Simulation summary

| crystal | case | theory | remark | result |
|---|---|---|---|---|
| orthorhombic (Pca2_1) ZrO2(001) ferroelectric capacitor with Mo(110) electrodes at zero bias | 8 cation planes thick, bcc Mo strained to fit the film, abrupt single-domain model, polarization counted from cubic fluorite, with 1/2 O added for each outermost cation at its top interface, polarized away from the top interface | r2SCAN+rVV10 | not checked against measurements | P⊥ (E = 0, mid-film structure, vs. cubic fluorite) 55.5 μC cm⁻²; electric displacement field at the center of the film 56.0 μC cm⁻²; mid-film ε⊥ (vs. bulk clamped to the film's in-plane lattice) -0.1 %; average out-of-plane polar off-centering of cations relative to anions in the bulk 0.29 angstrom |
| a shorted capacitor of wurtzite AlN (0001) between Ru(0001) electrodes | 8 cation planes thick, hcp Ru strained to fit the film, abrupt single-domain model, with 1 N added for each outermost cation at its top interface, polarized away from the top interface | r2SCAN+rVV10 | not checked against measurements | out-of-plane polarization Pz of the film's central structure, evaluated at zero field with the nonpolar layered hexagonal phase as the reference 134.7 μC cm⁻²; electric displacement field at the center of the film 134.4 μC cm⁻²; mid-film ε⊥ (vs. bulk clamped to the film's in-plane lattice) -0.1 %; average out-of-plane polar off-centering of cations relative to anions in the bulk 0.59 angstrom |
| wurtzite-phase Al0.67Sc0.33N(0001) layer between two molybdenum (110) contacts held at the same potential | 8 cation planes thick, ordered alloy with zigzag chains of the rarer cation, bcc Mo strained to fit the film, abrupt single-domain model, with Ta in place of the metal of the electrode's first plane at its top interface, polarized toward the top interface | r2SCAN+rVV10 | not checked against measurements | out-of-plane polarization Pz of the film's central structure, evaluated at zero field with the nonpolar layered hexagonal phase as the reference 109.1 μC cm⁻²; electric displacement field at the center of the film 110.3 μC cm⁻²; mid-film ε⊥ (vs. bulk clamped to the film's in-plane lattice) 0.4 %; average out-of-plane polar off-centering of cations relative to anions in the bulk 0.50 angstrom |